DFT results

According to r2SCAN+D3(BJ), a (010)-oriented Sc₆Se₂S₃ surface (C2/m) (5.5 Å thick) (remark: doubtful: it includes the strain energy of another functional's geometry) has a surface energy σ of 1.3 J/m^2.
According to DFT (LDA), the (10-10) surface of NpIrSn (P-62m) (19.0 Å film) (remark: doubtful: it includes the strain energy of another functional's geometry) has a surface energy σ of 1.6 J/m^2.
At the DFT (LDA) level, the (110) surface of LaAuSn (F-43m) (4.9 Å film) (remark: doubtful: it includes the strain energy of another functional's geometry) shows a surface energy σ of 1.1 J/m^2.
According to DFT-r2SCAN, a (0001)-oriented D019 MoIr₃ surface (8.7 Å thick) has a surface energy σ of 2.7 J/m^2.
According to r2SCAN+D3(BJ), a (010)-oriented MgPd₆Zn₅ surface (Cmmm) (18.4 Å thick) has a surface energy σ of 1.9 J/m^2.
According to DFT (LDA), a (001)-oriented Ta₂Mo surface (P4/nmm) (9.8 Å thick) (remark: doubtful: it includes the strain energy of another functional's geometry) has a surface energy σ of 3.6 J/m^2.
According to DFT-HSE06, a (001)-oriented ZrNiGe surface (Pnma) (10.9 Å thick) (remark: doubtful: it includes the strain energy of another functional's geometry) has a surface energy σ of 2.6 J/m^2.
At the DFT-r2SCAN level, the (100) surface of SrTaIr2Al (I-4m2) (6.3 Å film) shows a surface energy σ of 1.6 J/m^2.
According to HISS, a (110)-oriented MnRh₂Ga surface (Fm3̄m) (8.4 Å thick) (remark: doubtful: it includes the strain energy of another functional's geometry) has a surface energy σ of 1.9 J/m^2.
According to PET-OMat-S (machine-learned potential), a (100)-oriented CoMnS₃ surface (P2₁/m) (17.0 Å thick) has a surface energy σ of 0.5 J/m^2.
At the BEEF-vdW level, a (100)-oriented VMoRu surface (P4/nmm) (6.0 Å thick) (remark: doubtful: it includes the strain energy of another functional's geometry) shows a surface energy σ of 2.9 J/m^2.
According to DFT (LDA), the (001) surface of Mo (Pm-3n) (3.1 Å film) (remark: doubtful: it includes the strain energy of another functional's geometry) has a surface energy σ of 3.3 J/m^2. Experiment gives Mo (bcc, Im-3m) a mean surface energy of 2.2 J/m².